Calculated properties

crystal; space group; system; functional; remark; result
Ag2HgSiS4; Pmn21; (110) surface, ending in Hg over S; r2SCAN; -; surface energy 0.21 J/m2
AlInCu2Te4; I-4, No. 82; H in an interstitial position (H_i), optimal growth conditions for forming the defect; r2SCAN+rVV10 with HSE06 band edges; -; "formation energy with Fermi level at valence band top (charge +1) 1.39 eV; formation energy with Fermi level at valence band top (charge 0) 2.18 eV; formation energy with Fermi level at valence band top (charge -1) 2.42 eV"
wurtzite AlN; P6_3mc, No. 186; Zn substituting for Al complexed with H in an interstitial position (Zn_Al–H_i); HSE06; -; "net spin moment (charge +1) 1 μB; net spin moment (charge 0) 0 μB; net spin moment (charge -2) 0 μB"
Ag6Mo10O33; P-1; interstitial H; HSE06; further charges may be stable; "transition level above valence band (+1/0) 2.01 eV; transition level below conduction band (+1/0) 1.11 eV"